DFT results

| compound | system | functional | remark | result |
|---|---|---|---|---|
| OH-terminated α-cristobalite SiO2(101) with 4.9 OH nm⁻² as single silanols | reaction Y-O-H* + AlMe3 → Y-O-AlMe2* + CH4 (next cycle's ligand exchange; following O-H* + YCp3 → O-Y(C5H5)2* + CpH and then O-Y(C5H5)2* + H2O → O-Y(C5H5)(OH)* + CpH and then O-Y(C5H5)(OH)* + H2O → O-Y(OH)2* + CpH; the grafted Y is bonded to three O and one OH of the surface), cell area 1.63 nm² | transition-state theory on HSE06-D3(BJ)//r2SCAN+rVV10 | r2SCAN+rVV10 missed its lab check on barriers; a surface group had already gained or lost an atom, unlike in the equation; the starting fragment isn't quite the equation's | log10(kf/s⁻¹) at 100 °C starting from the adsorbed pre-reaction complex -2.0; log10(kf/s⁻¹) at 200 °C starting from the adsorbed pre-reaction complex 1.1; log10(kf/s⁻¹) at 300 °C starting from the adsorbed pre-reaction complex 3.2; log10(kf/s⁻¹) at 400 °C starting from the adsorbed pre-reaction complex 4.7 |
| Ge(111), with one H on each top Ge atom | etch step (*Ge)SiH(OH)2 → *GeH + Si(OH)2(g) (Si(OH)2 leaving), 1.25 nm² cell | transition-state theory on rev-vdW-DF2//r2SCAN+rVV10 | r2SCAN+rVV10 missed its lab check on barriers; the group first parts from its back bond | log10(k/s⁻¹) for barrier crossing at 25 °C -18.0; log10(k/s⁻¹) for barrier crossing at 250 °C -4.7; log10(k/s⁻¹) for barrier crossing at 600 °C 2.5 |
| Si(100)(2×1) with two H atoms per dimer (one on each Si) | etch step (*Si)2(*SiH)SiH + HCl(g) → (*Si)2SiHCl + *SiH2 (HCl breaking the Si-Si dimer bond; biaxially strained by +2%), cell area 1.23 nm² | transition-state theory on rev-vdW-DF2//r2SCAN+rVV10 | r2SCAN+rVV10 missed its lab check on barriers | log₁₀[k(25 °C)/s⁻¹] for reaction from the adsorbed complex -8.4; log₁₀[k(250 °C)/s⁻¹] for reaction from the adsorbed complex 0.3 |
| Si3N4 (amorphous, surface NH2: 4.3 nm⁻², surface NH: 4.3 nm⁻²) | etch step (*N)3SiF + HF(g) → (*N)2SiF2 + *NH (HF breaking the Si-N back bond), site: Si, initial bonds: F 1.61 Å, N 1.74 Å, N 1.74 Å, N 1.75 Å, bond broken: 1.75 Å, cell area: 1.16 nm² | transition-state theory on RPBE//r2SCAN+rVV10 | r2SCAN+rVV10 missed its lab check on barriers; a proton is already shared or passed in the adsorbed state; its edge-sharing tetrahedra may be unusually reactive; one patch of a glass that a learned potential made; one site of one small amorphous model; the surface is metastable, as it has a lower form | log₁₀[k(25 °C)/s⁻¹] for reaction from the adsorbed complex -21.6; log₁₀[k(250 °C)/s⁻¹] for reaction from the adsorbed complex -6.7; log₁₀[k(600 °C)/s⁻¹] for reaction from the adsorbed complex 1.2 |